Computed values

Crystal & Symmetry & Functional & Result \\
\hline
calcium cadmium zinc sulfide (CaCdZn$_2$S$_4$) & Amm2 & r2SCANh & calculated bandgap energy 2.80 eV \\
BaBi2S2O4 & C2 & PBEsol+D3(BJ) & hole effective mass m$_h$* harmonically averaged over directions 1.504 m_0 \\